compound & symmetry & case & method & surface formation energy [J/m^2] \\
\hline
(11-20)-oriented KNi$_{12}$B$_6$ surface & R-3m & no spin & r2SCAN meta-GGA & 2.1 \\
(102)-oriented LiHS surface & P4/nmm & - & r2SCAN+rVV10 & 0.2 \\
CsPt2 & Cmmm & (112) surface & DFT (PBE) & 0.4 \\
Hf4NS & P63/mmc & (0001) surface & r2SCAN meta-GGA & 1.6 \\
(10-11)-oriented LaSi$_2$ surface & P6/mmm & - & DFT (PBE) & 0.7 \\
KCu4Se3 & P4/mmm & (001) surface, another cut & DFT (PBE) & 0.5 \\
(100)-oriented Lu$_5$Ir$_2$ surface & C2/c & - & r2SCAN meta-GGA & 1.2 \\
CdGe2I6 & P-31m & (11-22) surface & r2SCAN+D4 & 0.2 \\
(210)-oriented half-Heusler YPdBi surface & - & - & r2SCAN meta-GGA & 1.1 \\
(001)-oriented PtGa$_4$ surface & P4/mmm & - & r2SCAN meta-GGA & 0.7 \\
(010)-oriented BaTc$_4$Si$_2$ surface & Cmmm & - & DFT (PBE) & 0.8 \\
(10-11)-oriented Pd$_2$Cu$_5$ surface & P6/mmm & - & DFT (PBE) & 1.3 \\